formula, space group, method, result
tetragonal ScGa2Al, "P4/mmm, no. 123", DFT-r2SCAN, Sc 3d contribution to N(EF) in states per eV per Sc atom 0.55; Ga 4s contribution to N(EF) in states per eV per Ga atom 0.091; Ga 4p contribution to N(EF) in states per eV per Ga atom 0.20; Al 3p contribution to N(EF) in states per eV per Al atom 0.22
monoclinic V4W4Mo5, "C2/m, no. 12", DFT-r2SCAN, volume-normalized absorption cross section of a small nanosphere in water (400–700 nm) 10 μm²/μm³; volume-normalized absorption cross section of a small nanosphere in water (700–1350 nm) 3.9 μm²/μm³
orthorhombic Zr3RuN, "Cmcm, no. 63", DFT-r2SCAN, Zr 4d PDOS per atom integrated over occupied states 2.8; band center ε_4d − EF of occupied Zr states -2.26 eV; Ru 4d PDOS per atom integrated over occupied states 7.3; band center ε_4d − EF of occupied Ru states -2.41 eV; N 2p PDOS per atom integrated over occupied states 4.1; band center ε_2p − EF of occupied N states -4.72 eV
cubic Hg2Ru2O7, "Fd-3m, no. 227", DFT-r2SCAN, shortest Ru–O distance 1.93 Å; shortest Hg–O distance 2.21 Å